First-principles data

the reaction SiH4* → SiH3* + H* on Ni/Si-terminated NiSi(111) precovered with 1.9 (EtCp) per nm², 1.54 nm² cell; optB88-vdW//rev-vdW-DF2 (remark: the same calculation in rev-vdW-DF2 missed its lab check on clean surfaces' barriers; an adsorbed state may be short-lived; the saddle has no imaginary mode on a rigid slab); barrier height from the adsorbed reactant to the transition state: 0.30 eV
hydrogen diffusion along the Σ=5 (001) twist boundary of face-centred cubic Ir; r2SCAN meta-GGA (remark: this method missed its lab check); E(substitutional H) − E(most stable H state there): 0.78 eV; E(H_i) − E(most stable H state there): 0.00 eV
clean rutile SnO<sub>2</sub> (110) surface, ordered monolayer of the alcohol C10H5F17O (R-OH → RO* + H*, R = 1H,1H,2H,2H-perfluorodecyl, H* on a surface anion); optB88-vdW on rev-vdW-DF2 geometries (remark: this kind of calculation missed its lab check; sensitive to the slab's thickness); grafting density giving the lowest per-molecule energy (of 1.86, 2.33 and 3.11): 1.86 molecules/nm²
Al<sub>2</sub>O<sub>3</sub>(0001) (α phase, bare surface), ligand transfer O* + BF3 → O-BF2* + F*, which hands F to a top Al atom (originally bonded to 3 O), 1.37 nm² cell; rev-vdW-DF2//r2SCAN+rVV10 (remark: not checked against measurements); pre-reaction adsorption energy, negative for a bound state: -1.55 eV
amorphous In-Ga-Zn oxide (In:Ga:Zn = 1:1:4), Zn atom (bonded to 4 O; to 3 O without the defect; 2.59 Å from the defect) at an O vacancy holding two H (charge +2; as one H on metal and a hydroxyl; the missing O was bonded to 1 In, 1 Ga and 2 Zn; nearest metals Ga at 1.9 Å, Zn at 2.0 Å, In at 2.6 Å, Ga at 3.3 Å and Zn at 3.5 Å); r2SCAN meta-GGA (remark: such values missed their lab check; a learned potential made the glass; the structure isn't a minimum in HSE06); ⁶⁷Zn NQCC (C_Q): -27.0 MHz; EFG asymmetry parameter η: 0.56
Si0.5Ge0.5(100)-(2×1), with one H on each dimer atom, band of the rock of CH2 bonded to C and N (mixed with the rock of CH3 bonded to C; 2 modes per cell) at the reacting site after the step Si-H* + Hf(NEtMe)4 → Si-Hf(NEtMe)3* + HNEtMe, 1.2 nm² cell; GGA-PBEsol (remark: not checked against measurements; one random arrangement of the alloy; the product may have lower forms; rough, from few k-points); in-plane IR intensity per cell (x + y): 15 km/mol
2H-AlN, oxygen replacing nitrogen paired with scandium replacing aluminum, in its lowest form at each charge; r2SCAN meta-GGA (remark: not checked against measurements); ε(0/-1) − E<sub>v</sub>: 4.68 eV; pressure coefficient of ε(0/-1) − E<sub>V</sub>: 30 meV/GPa; pressure coefficient of E<sub>C</sub> − ε(0/-1): 12 meV/GPa
bare monoclinic HfO2(-111), surface O atom (bonded to 2 Hf, and to Si of the adsorbate; level with the adsorbate-free surface's top heavy atom) beside intact adsorbed SiF4, coverage 0.76 per nm²; PBEsol ΔSCF on r2SCAN+rVV10 geometries (remark: its lab check passed, but had no case like this; at best metastable, as a reacted form is lower); O 1s binding energy (referenced to the vacuum level of the adsorbate-free surface, calibrated to one measured line): 536.43 eV; E<sub>B</sub>(O 1s) − E<sub>B</sub>(substrate O 1s): 0.78 eV